{"compound": "amorphous oxide with a metal composition of In:Ga:Zn = 1:4:1", "system": "Zn atom (with a share of the trapped electrons; neighbours O at 2.00, 2.00, 2.23 and 2.39 Å; nearest metal Ga at 2.33 Å; 2.39 Å from the defect) at interstitial H (charge -1; as a hydroxyl; nearest metals Zn at 2.4 Å, Ga at 2.5 Å, Zn at 2.6 Å, Ga at 2.6 Å and In at 3.1 Å)", "method": "r2SCAN", "remark": "not checked against measurements; a learned potential made the glass; metals trap two of the electrons, and in HSE06 such forms are almost never as stable as charge +1; includes a lasting rearrangement of the glass; without the cell's charged background, about 0.2 eV higher per unit of positive charge; with the core hole its sign may differ", "ΔEB(Zn 1s, initial state) with respect to the pristine-film Zn average [eV]": 0.53, "ΔEB(Zn 1s, initial state) with respect to the same site in the defect-free cell [eV]": 0.37}
{"compound": "amorphous In-Zn-O with In:Zn = 1:2", "system": "Zn atom (bonded to 4 O; 3.68 Å from the defect) at an O vacancy (charge 0; the missing O was bonded to 2 In and 2 Zn; nearest metals In at 1.8 Å, Zn at 1.8 Å, Zn at 2.5 Å, In at 2.7 Å and Zn at 3.1 Å)", "method": "r2SCAN", "remark": "not checked against measurements; a learned potential made the glass; with the core hole its sign may differ", "ΔEB(Zn 1s, initial state) with respect to the pristine-film Zn average [eV]": 0.01, "ΔEB(Zn 1s, initial state) with respect to the same site in the defect-free cell [eV]": 0.02}
{"compound": "amorphous Ga-Zn oxide (Ga:Zn = 1:2)", "system": "Zn atom (bonded to 4 O; 3.25 Å from the defect) at an O vacancy (charge +2; the missing O was bonded to 1 Ga and 2 Zn; nearest metals Zn at 2.4 Å, Ga at 2.4 Å, Zn at 3.0 Å, Zn at 3.2 Å and Zn at 3.5 Å)", "method": "r2SCAN", "remark": "not checked against measurements; a learned potential made the glass; without the cell's charged background, about 0.2 eV higher per unit of positive charge; with the core hole its sign may differ", "ΔEB(Zn 1s, initial state) with respect to the pristine-film Zn average [eV]": 0.00, "ΔEB(Zn 1s, initial state) with respect to the same site in the defect-free cell [eV]": 0.22}
{"compound": "amorphous oxide with a metal composition of In:Ga:Zn = 2:1:3", "system": "Zn atom (bonded to 4 O; 3.78 Å from the defect) at an O vacancy holding two H (charge 0; as two H on metals; the missing O was bonded to 3 In and 1 Zn; nearest metals In at 2.0 Å, Zn at 2.3 Å, In at 2.5 Å, In at 2.5 Å and Zn at 2.6 Å)", "method": "r2SCAN", "remark": "not checked against measurements; a learned potential made the glass; with the core hole its sign may differ", "ΔEB(Zn 1s, initial state) with respect to the pristine-film Zn average [eV]": 0.23, "ΔEB(Zn 1s, initial state) with respect to the same site in the defect-free cell [eV]": -0.03}